First-principles data

Within r²SCAN, NiSe [R3m] (remark: metallic, and in good metals electrons carry most of the heat) is found to have a B/G of 1.44, a compressional wave velocity of 4.47 km s⁻¹, a transverse acoustic velocity of 2.69 km s⁻¹, a vm of 2.97 km s⁻¹, a Debye temperature θD of 351 K and a κ_min of 0.86 W m⁻¹ K⁻¹. Within r²SCAN, HfZrPd2Cu2Al2 [P-4m2] is found to have an EFG Vzz (Cu) of 0.38 ×10²¹ V/m², a ηQ(Cu) of 0.89, an absolute value of the nuclear quadrupole coupling constant of copper of 2.05 MHz and a highest NQR transition frequency for Cu of 1.15 MHz. PtAg4Zn5 [P4/mmm] was studied in r²SCAN, where its intensity reflection coefficient at 450 nm equals 59 %, its intensity reflection coefficient at 550 nm equals 66 %, its intensity reflection coefficient at 633 nm equals 74 % and its intensity reflection coefficient at 650 nm equals 76 %. Within r²SCAN, Bi2NpMoO8 [Cmmm] is found to have a closest Mo–O contact distance of 1.86 angstrom, a closest Np–O contact distance of 2.22 angstrom and a closest Bi–O contact distance of 2.25 angstrom.